With r²SCAN+rVV10, we obtain for orthorhombic Ca3GaAs3 in Cmce a distance to the next valence band of 0.00 eV. With r²SCAN+rVV10, we obtain for rhombohedral Y8PtAs3Te4 in R-3m a magnetic moment of 0.1 μB per atom. Calculations on RbBiPo2 in R-3m with r²SCAN+rVV10 yield a nearest neighbours (Bi–Po) of 3.24 Å and a nearest neighbours (Rb–Po) of 3.71 Å. With r²SCAN shifted to the HSE06 gap, we obtain for K5YbMo4O16 in C2/c a refractive index at 589 nm (nearly perpendicular to the ab plane) of 1.72, a refractive index at 589 nm (along b) of 1.73 and a refractive index at 589 nm (at 9° from a) of 1.75. With r²SCAN, we obtain for monoclinic LaGd3S6 in P2_1/m an energy above hull of 0.0 meV/atom, a cohesive energy of 5.78 eV/atom and a density of 5.40 g/cm³. Calculations on FeAl2B2 in P4/mbm with r²SCAN yield a states at the Fermi level per eV per atom of its element (Fe 3d) of 0.77, a states at the Fermi level per eV per atom of its element (Al 3p) of 0.040 and a states at the Fermi level per eV per atom of its element (B 2p) of 0.25. Calculations on hexagonal Mg3RuRh2In3 in P-62m with r²SCAN yield a states at the Fermi level of 0.38 per eV per atom. Calculations on triclinic HgSe2·2NH3 in P-1 with r²SCAN+rVV10 yield a mean Bader charge (Hg) of 0.50 e, a mean Bader charge (N) of -1.13 e, a mean Bader charge (H) of 0.38 e and a mean Bader charge (Se) of -0.27 e.